Calculated properties

Sc2YAl3N6 (space group P3m1) was studied in DFT (PBEsol), where its formation energy equals -1.52 eV/atom.
Within r2SCAN+D3(BJ), AlGa2As2P (space group Cm, monoclinic) (remark: doubtful: it includes the strain energy of another functional's geometry) is found to have an energy of mixing from Ga2AlP3 and Ga2AlAs3 in the Cmc21 structure of 5.944 meV/atom.
Within DFT (r2SCAN), In3CuBa (space group Pm-3m, cubic) is found to have a volume of 27.9 Å³/atom.
Within DFT (PBEsol), PbThCs2SeS3 (space group Pm, monoclinic) is found to have a calculated smallest direct gap of 1.960 eV.
Within hybrid DFT (HSE06), ordered Cs0.5Rb0.5YO2 (space group P-6m2, hexagonal) (on the lattice of CsRbLa2O4) is found to have a calculated smallest direct gap of 4.337 eV.
Within PET-OMat-S (machine-learned potential), IrN2 (space group P21/c, monoclinic) is found to have a lowest optical phonon at the zone centre (negative if imaginary) of 173.5 cm⁻¹.
MgS (space group P63mc, hexagonal) was studied in DFT (r2SCAN), where its lowest optical phonon at the zone centre (negative if imaginary) equals 47.45 cm⁻¹, its mean lattice thermal conductivity at 300 K equals 28.66 W/(m K), its lattice thermal conductivity across the c axis at 300 K equals 31.86 W/(m K), its lattice thermal conductivity along the c axis at 300 K equals 22.27 W/(m K) and its mean lattice thermal conductivity at 300 K with a single isotope of each element equals 30.28 W/(m K).
Within DFT (r2SCAN), In3Al3NP5 (space group P3m1) (+1.5% uniaxial strain along [1-100]) is found to have a calculated band gap of 0.00 eV.
ZnBe5 (space group F-43m, cubic) was studied in DFT (r2SCAN), where its formation energy equals 0.06 eV/atom.
InPdZr (space group P63/mmc, hexagonal) was studied in SevenNet-l3i5 (machine-learned potential), where its shear modulus (Hill average) equals 32.74 GPa, its Young's modulus (Hill average) equals 89.54 GPa, its Poisson's ratio (Hill average) equals 0.367, its longitudinal speed of sound in a polycrystal equals 4.179 km/s, its transverse speed of sound in a polycrystal equals 1.914 km/s and its elastic Debye temperature equals 239.2 K.
Within DFT (LDA), PdSb2 (space group Pnnm) is found to have a density of states within about 0.2 eV of the Fermi level of 0.391 states/eV per atom.
Cu2BaGeS3Se (space group P1, triclinic) (+2% biaxial strain in the (100) plane) was studied in r2SCAN+D3(BJ), where its energy relative to the unstrained cell equals 4.729 meV/atom and its mean in-plane stress, positive in tension equals 1.645 GPa.
Within hybrid DFT (HSE06), CoFI (space group P21/m, monoclinic) is found to have a net magnetic moment of 1.00 μB/atom.
Within DFT (r2SCAN), MoNb4Ta (space group Cmmm, orthorhombic) (+2% uniaxial strain along [100], other dimensions held) is found to have a mean distance to the nearest neighbour of 2.809 Å, a shortest distance from Nb to its first shell of neighbours of 2.784 Å and a longest distance from Nb to its first shell of neighbours of 3.330 Å.
Within PET-OMat-S (machine-learned potential), Mg2BaP2 (space group Fddd, orthorhombic) is found to have a mean lattice thermal conductivity at 300 K of 1.411 W/(m K) and a mean lattice thermal conductivity at 300 K with a single isotope of each element of 1.425 W/(m K).
Within rVV10+SOC, HfBa2S2Se2 (space group I4/mmm, tetragonal) (+2.4% biaxial strain in the (001) plane) is found to have an energy relative to the unstrained cell of 13.13 meV/atom and a mean in-plane stress, positive in tension of 2.826 GPa.
Lu4PbBaO8 (space group Amm2, orthorhombic) (-3% biaxial strain in the (001) plane) was studied in DFT (r2SCAN), where its lowest optical phonon at the zone centre (negative if imaginary) equals 25.66 cm⁻¹, its mean electronic relative permittivity equals 4.610 and its long-wavelength refractive index (mean over directions) equals 2.147.
La2PdTe (space group R-3m) was studied in DFT (PBEsol), where its volume equals 30.0 Å³/atom.
MgCa2Ba (space group Fm-3m, cubic) was studied in LDA+SOC, where its formation energy equals -0.01 eV/atom.
Ca3Sn (space group Pm-3m) was studied in PBEsol+D3(BJ), where its calculated band gap equals 0.00 eV.
Al2AgCuO4 (space group P-6m2, hexagonal) (1 + 1 superlattice) was studied in PET-OMat-S (machine-learned potential), where its mean lattice thermal conductivity at 300 K equals 30.50 W/(m K), its lattice thermal conductivity across the c axis at 300 K equals 34.63 W/(m K), its lattice thermal conductivity along the c axis at 300 K equals 22.25 W/(m K) and its mean lattice thermal conductivity at 300 K with a single isotope of each element equals 30.80 W/(m K).
thortveitite-type Sc2Ge2O7 (space group C2/m) (+3% biaxial strain in the (100) plane) was studied in DFT (r2SCAN), where its energy relative to the unstrained cell equals 13.98 meV/atom and its mean in-plane stress, positive in tension equals 5.858 GPa.
AuNi (space group R-3m, rhombohedral) was studied in DFT (PBEsol), where its density of states within about 0.4 eV of the Fermi level equals 1.325 states/eV per atom, its spin polarisation near the Fermi level equals -44.70 %, its highest zone-centre vibration of the computed cell equals 249.1 cm⁻¹ and its largest spin moment on one atom equals 0.414 μB.
Within DFT (r2SCAN), AgYS2 (space group C2, monoclinic) (on the lattice of ScAgS2) is found to have a mean distance to the nearest neighbour of 2.545 Å and a mean distance from the Y site to its 6 nearest neighbours of 2.666 Å.